Calculated properties

Q: What does PET-OMAD-S (machine-learned potential) give for Ag_Ir (site 2 of 3) in Ge₃Ir₄La₂Ni (space group P-4m2) (1 out of 12)?
A: The energy of substitution is 1.23 eV.

Q: What does HSE06 give for the (10-10) facet of MoN₂Ta (space group P-3m1) (12.4 Å thick film)?
A: The electron work function is 4.17 eV.

Task: estimate the r2SCAN result for a neutral Xe interstitial in Y3Fe4Si4 (space group I-43m) (33-atom cell).
Answer: density of states N(E) averaged over approximately E_F ± 0.4 eV 0.637 states/eV per atom

Task: estimate the r2SCAN+rVV10 result for the (110) facet of BeCl₃Tl (space group C2/m) (6.8 Å thick film).
Answer: ionization potential 7.15 eV

Task: estimate the PBEsol result for P_O (site 3 of 5) in monoclinic O₃Sc₂ (1 out of 27).
Answer: cell spin magnetic moment 1 μB and largest on-site spin moment 0.369 μB

Q: What does r2SCAN give for C₃Si₁₁ (space group Cm)?
A: The lattice constant a is 6.076 Å, the cell length b is 3.508 Å and the lattice parameter c is 20.98 Å.

Task: estimate the PBEsol result for CaNi₄Sn₆ (space group I-42m).
Answer: incompressibility 93 GPa

Task: estimate the SCAN0 result for Cu substituting for V in Ta2VO6 (space group P42/mnm) (1 in 4) (remark: not the ground state).
Answer: computed maximum bandgap in the neighbourhood of the Fermi energy 0.986 eV, computed electronic gap between occupied and empty levels 0.000 eV, cell spin magnetic moment 8 μB and largest on-site spin moment 2.436 μB

Q: What does PBEsol give for the (10-10) surface of Sr2Au3Al6 (space group P-62m) (20.6 Å film)?
A: The electron work function is 3.28 eV.

Task: estimate the PBEsol result for Co_Ni in NiPt₂Zn (space group P4/mmm) (1 out of 8).
Answer: density of states N(E) averaged over approximately E_F ± 0.4 eV 0.955 states/eV per atom, spin polarisation near the Fermi level -1.86 %, cell spin magnetic moment 1.298 μB and largest on-site spin moment 1.716 μB

Task: estimate the PBEsol result for Ge₂Ir₃SiTi₃ (space group P-62m).
Answer: mean atomic volume 14.7 Å3/atom

Task: estimate the HSE06 result for the (010) facet of N₂ScTi₂ (space group Immm) (4.1 Å thick film).
Answer: electron work function 2.76 eV